At the LAK + Landauer transport level, the Σ83 (119)[1-10] symmetric tilt grain boundary in fluorite CoSi2 (remark: the same calculation in r2SCAN missed its lab check on pure metals' clean boundaries; a lower structure may exist) shows a specific resistance of 1.31 fΩ m², a mean electron reflection probability of 50.7 % and a Landauer conductance per area of 0.3861 ×10¹⁵ S/m².

At the LDA level, polar orthorhombic Hf₀.₅Zr₀.₅O₂ (space group 29) with cation-site Y at 6.25% and compensating O vacancies on 1.56% of the O sublattice ((001) film at -1% biaxial strain, one quasi-random Hf15Zr15Y2O63 cell, lowest unconstrained path found for polarization reversal in 32 formula units) (remark: not checked against measurements) shows a switching barrier of 33.2 meV per formula unit.

At the CCSD(T)//ωB97X-D3(BJ) level, the capture of a free electron by vapor-phase Zn(SH)₂ with dissociation to Zn(SH)⁻ + SH (remark: not checked against measurements) shows a thermochemical threshold energy at 0 K of 1.87 eV.

According to r2SCAN+rVV10, a surface Si atom (bonded to 4 Ni and Si, and to Si of the adsorbate; 0.1 Å above the adsorbate-free surface's top heavy atom) beside reacted SiH3Cl (split into SiH3 (on Ni and Si) and Cl (on Si)) on bare (010) surface of NiSi (space group Pnma, b < a and b < c) (coverage 0.89 per nm²) (remark: the thin slab distorts; the surface is metastable, as it has a lower form; other products may be lower) has a shortest bond length Si-Ni of 2.28 Å, a longest bond length Si-Ni of 2.64 Å, a bond length Si-Si of 2.48 Å and a bond length Si-Si (to the adsorbate) of 2.34 Å.